DFT results

compound & space group & theory & remark & E$_{form}$ [eV/atom] \\
\hline
SnGe$_{8}$Si$_{3}$ & P3m1, #156 & SCAN & doubtful: it includes the strain energy of another functional's geometry & 0.08 \\